Computed values

Formula  Space group  System  Theory  Remark  Result
Sc2AlF9  P-3m1  -  PBEsol  -  total (electronic + ionic) dielectric constant 6.9
LiBa₂AgP₂ (lithium barium silver phosphide)  #187  -  vdW-DF-cx  without LO-TO splitting  highest-frequency Γ mode without LO–TO splitting 382 1/cm
Fe6BSi2  P-62m  -  r2SCAN  -  DOS near E_F (about ±0.4 eV) 0.418 states/eV per atom; spin polarization ratio near the Fermi energy -55.69 %; Γ-point frequency of the computational cell's topmost phonon branch 611.3 1/cm; highest spin magnetic moment among all atomic sites 2.498 μ_B
VInO₂ (vanadium indium oxide)  #166  -  HSE06  -  atomic volume 12.9 Å³ per atom
In₂SbGaAlAs₅  #8  +4.5% uniaxial deformation along [001]  PBEsol  doubtful: the gap is so narrow that the bands may be crossed or inverted  computed band gap 0.09 eV
ZnCdTe2  P-4m2  4 + 4 superlattice  HSE06  -  computed band gap 1.76 eV
Nb₃CrC₄ (niobium chromium carbide)  #221  -  AM05  -  DOS near E_F (about ±0.4 eV) 0.443 states/eV per atom; spin polarization ratio near the Fermi energy 17.88 %; highest spin magnetic moment among all atomic sites 1.858 μ_B
MgCdInBi intermetallic  #47  -  r2SCAN  -  atomic volume 25.4 Å³ per atom